Computed values

Task: estimate the r2SCAN+rVV10 result for C14H10O2N2Br2 (space group P-1).
Answer: N 2p orbital occupancy per atom 3.3, nitrogen 2p band centre (filled states only, valence band top at zero) -4.65 eV, Br 4p orbital occupancy per atom 5.0 and bromine 4p band centre (filled states only, valence band top at zero) -2.93 eV

Q: What does r2SCAN+rVV10 give for monoclinic La6Sb2PTe3 (space group C2/m, monoclinic)?
A: The La 5d orbital occupancy per atom is 2.1, the La 4f orbital occupancy per atom is 0.2, the band center ε_4f − E_F of occupied La states is -2.13 eV, the Sb 5s orbital occupancy per atom is 1.5, the band center ε_5s − E_F of occupied Sb states is -9.22 eV and the Sb 5p orbital occupancy per atom is 3.7.

Q: What does r2SCAN+rVV10 give for tetragonal Cs2SbCl6 (space group I41/amd, tetragonal)?
A: The Cs 5p orbital occupancy per atom is 6.0, the band center ε_5p − E_F of occupied Cs states is -7.65 eV, the Sb 5s orbital occupancy per atom is 1.4, the band center ε_5s − E_F of occupied Sb states is -8.47 eV, the Sb 5p orbital occupancy per atom is 2.1 and the Cl 3p orbital occupancy per atom is 5.5.

Task: estimate the r2SCAN meta-GGA result for orthorhombic PrCuGe2 (space group Cmcm, orthorhombic).
Answer: Ge 4p orbital occupancy per atom 2.9 and band center ε_4p − E_F of occupied Ge states -3.40 eV

Task: estimate the r2SCAN meta-GGA result for Sc4NiRu2Sn (space group R-3m).
Answer: Sc 3d orbital occupancy per atom 1.9, band center ε_3d − E_F of occupied Sc states -2.13 eV, Ni 3d orbital occupancy per atom 8.8, band center ε_3d − E_F of occupied Ni states -2.22 eV, Ru 4d orbital occupancy per atom 7.5 and band center ε_4d − E_F of occupied Ru states -2.12 eV

Task: estimate the r2SCAN meta-GGA result for Ba5Pd2Ga (space group I4/mcm).
Answer: Ga 4p orbital occupancy per atom 3.3 and band center ε_4p − E_F of occupied Ga states -0.77 eV

Q: What does r2SCAN meta-GGA give for Ce8C3O4N (space group R-3m)?
A: The Ce 5d orbital occupancy per atom is 1.8, the band center ε_5d − E_F of occupied Ce states is -2.73 eV, the Ce 4f orbital occupancy per atom is 1.1, the band center ε_4f − E_F of occupied Ce states is -0.69 eV, the C 2p orbital occupancy per atom is 3.0 and the band center ε_2p − E_F of occupied C states is -1.62 eV.

Q: What does r2SCAN meta-GGA give for ScFeRh4Al2 (space group P4/mmm)?
A: The Al 3p orbital occupancy per atom is 2.2 and the band center ε_3p − E_F of occupied Al states is -3.86 eV.

Q: What does r2SCAN meta-GGA give for tetragonal Ru2NbSn (space group I4/mmm, tetragonal)?
A: The Sn 5p orbital occupancy per atom is 2.7 and the band center ε_5p − E_F of occupied Sn states is -4.49 eV.

Task: estimate the r2SCAN+rVV10 result for RbAuPo2 (space group P4/mbm).
Answer: Rb 4p orbital occupancy per atom 6.0, rubidium 4p band centre (filled states only, valence band top at zero) -11.35 eV, Au 5d orbital occupancy per atom 9.5, gold 5d band centre (filled states only, valence band top at zero) -4.34 eV, Po 6p orbital occupancy per atom 4.5 and polonium 6p band centre (filled states only, valence band top at zero) -1.95 eV

Task: estimate the r2SCAN meta-GGA result for hexagonal Ni4PtSn (space group P6/mmm, hexagonal).
Answer: Sn 5p orbital occupancy per atom 3.1 and band center ε_5p − E_F of occupied Sn states -4.71 eV

Q: What does r2SCAN meta-GGA give for KNa2InF6 (space group R3)?
A: The F 2p orbital occupancy per atom is 5.7 and the fluorine 2p band centre (filled states only, valence band top at zero) is -0.77 eV.

Q: What does r2SCAN+rVV10 give for monoclinic YIn2PuSe4 (space group P2/m, monoclinic)?
A: The Y 4d orbital occupancy per atom is 1.8, the In 5s orbital occupancy per atom is 1.9, the indium 5s band centre (filled states only, valence band top at zero) is -3.34 eV, the In 5p orbital occupancy per atom is 1.0, the Pu 6d orbital occupancy per atom is 2.1 and the Pu 5f orbital occupancy per atom is 5.3.

Task: estimate the r2SCAN meta-GGA result for monoclinic RbNiRhS3 (space group P21/m, monoclinic).
Answer: S 3p orbital occupancy per atom 4.7 and sulfur 3p band centre (filled states only, valence band top at zero) -3.76 eV

Task: estimate the r2SCAN+rVV10 result for triclinic Cd2CP2O6Cl2·5H2O (space group P-1, triclinic).
Answer: Cd 4d orbital occupancy per atom 10, cadmium 4d band centre (filled states only, valence band top at zero) -5.76 eV, H 1s orbital occupancy per atom 0.4, hydrogen 1s band centre (filled states only, valence band top at zero) -6.81 eV, C 2p orbital occupancy per atom 2.8 and carbon 2p band centre (filled states only, valence band top at zero) -4.88 eV

Task: estimate the r2SCAN meta-GGA result for orthorhombic TlPb2NpO8 (space group Cmmm, orthorhombic).
Answer: Pb 6p orbital occupancy per atom 0.9, band center ε_6p − E_F of occupied Pb states -4.70 eV, Np 6d orbital occupancy per atom 1.6, band center ε_6d − E_F of occupied Np states -4.54 eV, Np 5f orbital occupancy per atom 3.6 and band center ε_5f − E_F of occupied Np states -2.45 eV

Q: What does r2SCAN meta-GGA give for cubic Mn2FeGa (space group Fm-3m, cubic)?
A: The Ga 4p orbital occupancy per atom is 3.0 and the band center ε_4p − E_F of occupied Ga states is -3.44 eV.

Task: estimate the r2SCAN+U+rVV10 result for CsRbFe2Br8 (space group P-1).
Answer: Cs 5p orbital occupancy per atom 6.0, cesium 5p band centre (filled states only, valence band top at zero) -6.54 eV, Rb 4p orbital occupancy per atom 6.0, rubidium 4p band centre (filled states only, valence band top at zero) -9.25 eV, Fe 3d orbital occupancy per atom 5.9 and iron 3d band centre (filled states only, valence band top at zero) -5.31 eV

Q: What does r2SCAN meta-GGA give for Tl3O4 (space group Fd-3m)?
A: The Tl 6s orbital occupancy per atom is 0.9, the band center ε_6s − E_F of occupied Tl states is -6.42 eV, the Tl 6p orbital occupancy per atom is 0.7, the band center ε_6p − E_F of occupied Tl states is -4.35 eV, the O 2p orbital occupancy per atom is 4.8 and the band center ε_2p − E_F of occupied O states is -3.93 eV.

Task: estimate the r2SCAN meta-GGA result for tetragonal ZrTaGe2Sb2 (space group P4mm, tetragonal).
Answer: Ge 4p orbital occupancy per atom 2.7, band center ε_4p − E_F of occupied Ge states -3.69 eV, Sb 5s orbital occupancy per atom 1.6, band center ε_5s − E_F of occupied Sb states -9.63 eV, Sb 5p orbital occupancy per atom 3.4 and band center ε_5p − E_F of occupied Sb states -3.27 eV

Q: What does r2SCAN meta-GGA give for monoclinic AgScSeS (space group Cm, monoclinic)?
A: The Ag 4d orbital occupancy per atom is 9.8, the silver 4d band centre (filled states only, valence band top at zero) is -3.55 eV, the Sc 3d orbital occupancy per atom is 1.6, the Se 4p orbital occupancy per atom is 4.8, the selenium 4p band centre (filled states only, valence band top at zero) is -2.80 eV and the S 3p orbital occupancy per atom is 4.9.

Task: estimate the r2SCAN meta-GGA result for orthorhombic Y3RhPt2GaSn2 (space group Amm2, orthorhombic).
Answer: Ga 4s orbital occupancy per atom 1.2, band center ε_4s − E_F of occupied Ga states -6.51 eV, Ga 4p orbital occupancy per atom 2.3, band center ε_4p − E_F of occupied Ga states -2.51 eV, Sn 5s orbital occupancy per atom 1.3 and band center ε_5s − E_F of occupied Sn states -7.87 eV

Task: estimate the r2SCAN+rVV10 result for triclinic CuC4N10H10Br2 (space group P-1, triclinic).
Answer: H 1s orbital occupancy per atom 0.6, hydrogen 1s band centre (filled states only, valence band top at zero) -6.40 eV, Br 4p orbital occupancy per atom 5.6 and bromine 4p band centre (filled states only, valence band top at zero) -1.22 eV

Task: estimate the r2SCAN meta-GGA result for DyPt4In (space group F-43m).
Answer: Dy 5d orbital occupancy per atom 2.2, band center ε_5d − E_F of occupied Dy states -3.52 eV, Pt 5d orbital occupancy per atom 8.9, band center ε_5d − E_F of occupied Pt states -3.55 eV, In 5s orbital occupancy per atom 1.3 and band center ε_5s − E_F of occupied In states -5.63 eV